Computed values

formula & symmetry & case & theory & remark & unstable stacking-fault energy, relaxed only along the normal [mJ/m²] & u_max/u_slip on the γ-line, with relaxation only perpendicular to the slip plane \\
\hline
CoSn & P6/mmm & 1/3[2-1-10](01-10) slip, between atomic planes 1.51 Å apart & DFT (r2SCAN) & not checked against measurements; an electronic state is unsure; a lower, probably false magnetic state was set aside & 1418 & 0.48 \\